Computed values

compound	symmetry	case	theory	remark	result
ScGe	#15	substitutional arsenic on the germanium site (As_{Ge}), substituted fraction x = 1/14	DFT (PBEsol)	-	ΔE_sub -0.4 eV
Al3Co4Ta	#139	(100) surface plane, 10.2 Å thick film	PET-OMat-S (machine-learned potential)	-	surface energy 1.9 J m-2
CdK2Cs2P2	#166	neutral antisite cesium on the potassium sublattice (Cs_{K}), 49-atom cell, chemical potentials of the pure elements	PET-MAD-S 1.6 (machine-learned potential)	-	formation energy E_f 0.1 eV
AlIn6Mg5	#71	-	BEEF-vdW	-	N(E) within ~0.4 eV of EF 0.411 states/eV per atom
InCu2Rh	#119	(100) surface plane, 5.8 Å thick film	GAM	doubtful	E_vac − EF 4.3 eV
Ni4Rh	#87	-	MVS	doubtful: the average over energy may be far from the value at the Fermi level itself, and can even change the other way	N(E) within ~0.4 eV of EF 1.187 states/eV per atom
B7N5P2	#160	substitutional tellurium on the phosphorus site (Te_{P}) (site 1 of 2), 25% Te doping	hybrid DFT (HSE06)	-	N(E) within ~0.4 eV of EF 0.052 states/eV per atom
Pt4NiAu	P4/mmm	(110) surface, 7.8 Å film	DFT (PBEsol)	-	surface energy 2.1 J m-2